orthorhombic SrPt2Zn5 (Immm, #71) was studied in DFT-r2SCAN, where its ΔE_f equals -0.50 eV atom⁻¹.

Ba2RhN2 (I4/mmm) was studied in DFT-r2SCAN, where its ΔE_f equals -0.53 eV atom⁻¹.

Within r²SCAN+U, monoclinic Li4MnPdO6 (C2, #5) is found to have a ΔE_f of -1.85 eV atom⁻¹.

monoclinic Ba6YCu3O11 (Cm, #8) was studied in DFT-r2SCAN, where its ΔE_f equals -2.32 eV atom⁻¹.

Within DFT-r2SCAN, rhombohedral Cm6OsO12 (R-3, #148) is found to have a ΔE_f of -3.06 eV atom⁻¹.

Within DFT-r2SCAN, Ba4LaPd3O12 (C2/m) is found to have a ΔE_f of -1.99 eV atom⁻¹.

Within DFT-r2SCAN, orthorhombic PdPtAuIn (Pmmm, #47) is found to have a ΔE_f of -0.43 eV atom⁻¹.

Within r²SCAN+U, orthorhombic SrHo2CuO5 (Pnma, #62) is found to have a ΔE_f of -3.10 eV atom⁻¹.